| Formula | Space group | Case | Functional | Remark | Result |
|---|---|---|---|---|---|
| Sr₂Pt₆Si (strontium platinum silicide) | C2/m | +3% uniaxial strain along [100], other dimensions held | HSE06 hybrid DFT | - | density of states within about 0.2 eV of the Fermi level 0.228 states/eV per atom; energy relative to the unstrained cell 10.73 meV/atom; uniaxial stress, positive in tension 5.852 GPa |
| intermetallic Ti₆CrCo₅ | Cmmm | - | DFT (PBEsol) | - | magnetic moment 0.17 μB per atom |
| FeSn2 | Fddd | spins ferromagnetic | HSE06 hybrid DFT | doubtful | formation energy 0.08 eV per atom |
| intermetallic AgAuIn₄ | Ama2 | - | MACE-MPA-0 (machine-learned potential) | - | bulk modulus 42 GPa |
| Sc₅PSe₄ | I4/m | - | WC | doubtful: it includes the strain energy of another functional's geometry | formation energy -1.70 eV per atom |
| Mg3Cd3S4Se2 | P3m1 | on the lattice of Mg3Zn3S4Se2 | r2SCAN meta-GGA | - | shear modulus (Hill average) 8.79 GPa; Young's modulus (Hill average) 25.59 GPa; elastic constant C11 105.8 GPa; elastic constant C12 92.50 GPa; elastic constant C13 82.97 GPa |
| LaP2 | Fm-3m | - | HSE06 hybrid DFT | doubtful: the cell is unstable against strain in DFT | elastic constant C11 -41.64 GPa; elastic constant C12 107.1 GPa; elastic constant C44 21.80 GPa |
| hexagonal MnFeGe | - | - | r2SCAN meta-GGA | doubtful: the cells may differ in a second way, such as a distortion that only some of them made, so their differences needn't come from the stated change | shortest distance from Mn to its first shell of neighbours 2.638 Å |